DFT results

At the DD-PBE0 on HSE06 geometries level, the Au_{Hf} defect in ordered Hf0.5Zr0.5O2 (Pc) (polar orthorhombic phase, Hf and Zr in alternate (001) planes, charge 0, spin 1/2, about C1 symmetry, nucleus: Zr with 7 O at 2.02 to 2.26 Å, 2.13 Å from the atom with the most spin) (remark: hardly checked against measurements for such a metal; the isotropic part is numerically unsure by about 3 MHz; the isotropic part lacks core polarization) shows an isotropic ⁹¹Zr hyperfine coupling a of 6.50 MHz.

According to DD-PBE0 on HSE06 geometries, the Ir_{Zr} defect in monoclinic ZrO2 (P2_1/c) (charge +1, spin 1, about C1 symmetry, nucleus: Zr with 7 O at 2.02 to 2.37 Å, 3.43 Å from the atom with the most spin) (remark: hardly checked against measurements for such a metal; the ground state is unsure; the isotropic part is numerically unsure by about 3 MHz; the isotropic part lacks core polarization) has an isotropic ⁹¹Zr hyperfine coupling a of -5.13 MHz.